Simulation summary

Task: estimate the LDA result for Bi1 Br8 Nb1 [C2/m] (-0.75% biaxial strain in the (001) plane).
Answer: energy relative to the unstrained cell 0.535 meV/atom and mean in-plane stress, positive in tension -0.413 GPa